First-principles data

[r2SCAN+U] LiFeCr2O7 (space group C2): density = 3.66 g/cm³
[r2SCAN+rVV10] ordered SrMnSb0.5As1.5 (space group Imm2): density = 5.44 g/cm³, energy above competing phases = -17 meV/atom, cohesive energy = 3.77 eV/atom
[r²SCAN] Zr13Co14Pb7Te6 (space group R3): density = 9.36 g/cm³, energy above competing phases = 7 meV/atom, cohesive energy = 4.79 eV/atom
[r²SCAN] Li2CoF6 (space group P4_2/mnm): density = 3.49 g/cm³, energy above competing phases = -73 meV/atom, cohesive energy = 3.98 eV/atom
[r2SCAN+rVV10] sulvanite Cu3NbSe4 (space group P-43m): density = 5.63 g/cm³, energy above competing phases = -72 meV/atom, cohesive energy = 4.32 eV/atom
[PBE] U7N6Te4 (space group I4/mmm): density = 11.01 g/cm³, energy above competing phases = 19 meV/atom, cohesive energy = 6.22 eV/atom, states at Fermi level = 1.44 per eV per atom
[r2SCAN+U] Sr2MnInO5 (space group Ima2): density = 5.66 g/cm³, energy above competing phases = 31 meV/atom
[PBE] RbClO3 (space group R3m): density = 2.79 g/cm³, energy above competing phases = 69 meV/atom, cohesive energy = 3.04 eV/atom [lab value: density 3.19 g/cm³ (given as specific gravity)]
[PBE] NiPS (space group P2_13): density = 4.73 g/cm³, energy above competing phases = 17 meV/atom, cohesive energy = 4.14 eV/atom, states at Fermi level = 0.58 per eV per atom
[r2SCAN+rVV10] bowieite (Rh2S3): density = 6.43 g/cm³, cohesive energy = 4.82 eV/atom [lab value: density 6.4 g/cm³ (298 K), cohesive energy 4.61 eV per atom]
[r²SCAN] CsPb (space group P4_2/nmc): density = 5.50 g/cm³, cohesive energy = 2.14 eV/atom
[r²SCAN] CaNi6 (space group I4/mmm): density = 7.39 g/cm³, energy above competing phases = 111 meV/atom, cohesive energy = 4.24 eV/atom, states at Fermi level = 0.94 per eV per atom
[r²SCAN] LaGaAl (space group I41md): density = 5.31 g/cm³, energy above competing phases = 17 meV/atom, cohesive energy = 4.13 eV/atom, states at Fermi level = 0.61 per eV per atom
[r²SCAN] KPt3P (space group P4/nmm): density = 12.04 g/cm³, cohesive energy = 4.70 eV/atom, states at Fermi level = 0.22 per eV per atom
[r²SCAN] ordered MoI1.5Cl1.5 (space group Cc): density = 4.41 g/cm³, energy above competing phases = 45 meV/atom, cohesive energy = 3.13 eV/atom
[r2SCAN+rVV10] LuOI (space group R-3m): density = 7.92 g/cm³, energy above competing phases = 67 meV/atom, cohesive energy = 5.85 eV/atom
[PBE+U] Cu2Mn3O8 (space group C2/m): density = 5.07 g/cm³, states at Fermi level = 0.44 per eV per atom [lab value: density 5.23 g/cm³ (monoclinic, single crystal, directly measured density, not X-ray)]
[r²SCAN] corundum-type Cr2O3: density = 5.24 g/cm³, energy above competing phases = -169 meV/atom, cohesive energy = 5.53 eV/atom [lab value: density 5.21 g/cm³ (corundum), cohesive energy 5.54 eV per atom (heats of formation)]
[PBE] ThUCoRu5 (space group P4/mmm): density = 13.18 g/cm³, energy above competing phases = 111 meV/atom, cohesive energy = 6.59 eV/atom, states at Fermi level = 1.17 per eV per atom
[r²SCAN] LiBeSbO3 (space group P-1): density = 3.84 g/cm³, energy above competing phases = 16 meV/atom, cohesive energy = 4.88 eV/atom
[r²SCAN] Na2FeIO6 (space group R-3): density = 4.90 g/cm³, energy above competing phases = 18 meV/atom, cohesive energy = 3.72 eV/atom
[r2SCAN+rVV10] LiAlP2S6 (space group P312): density = 2.45 g/cm³, cohesive energy = 3.84 eV/atom
[r²SCAN] SrAlSn (space group P3m1): density = 4.42 g/cm³, energy above competing phases = 17 meV/atom, cohesive energy = 3.40 eV/atom, states at Fermi level = 0.24 per eV per atom
[r2SCAN+rVV10] Ac2NCl3 (space group Ibam): density = 6.02 g/cm³, cohesive energy = 5.33 eV/atom
[r2SCAN+D4] Si2H6ClF (space group Cm): density = 1.31 g/cm³, energy above competing phases = 23 meV/atom
[r2SCAN+U] Na2CrTcO6 (space group P2_1/c): density = 4.61 g/cm³, energy above competing phases = 110 meV/atom, states at Fermi level = 0.04 per eV per atom
[r2SCAN+rVV10] CsCuCl3 (space group C2/c): density = 3.83 g/cm³, energy above competing phases = -24 meV/atom, cohesive energy = 3.25 eV/atom
[r2SCAN+rVV10] KInTe2 (space group I-4m2): density = 4.74 g/cm³, energy above competing phases = 63 meV/atom, cohesive energy = 2.96 eV/atom
[r2SCAN+rVV10] SnCl2 (space group Amm2): density = 4.07 g/cm³, energy above competing phases = 20 meV/atom, cohesive energy = 3.23 eV/atom [lab value: SnCl2 (Pnma): density 3.9 g/cm³ (298 K), cohesive energy 870.6 kJ/mol, or 3.008 eV per atom (atomisation enthalpy at 298 K)]
[r2SCAN+rVV10] CoMnS2 (space group Pmc2_1): density = 3.82 g/cm³, cohesive energy = 4.42 eV/atom
[r²SCAN] BaCu2O2 (space group I-42d): density = 5.00 g/cm³, energy above competing phases = 45 meV/atom, cohesive energy = 4.55 eV/atom
[r²SCAN] LiOsWO6 (space group P-31c): density = 8.49 g/cm³, cohesive energy = 5.70 eV/atom